Calculations on a tetragonal Ga₂AlAs₃(100) slab in I4̄m2 (film 10.2 angstroms in thickness) with LDA yield a computed direct band gap of 1.008 eV.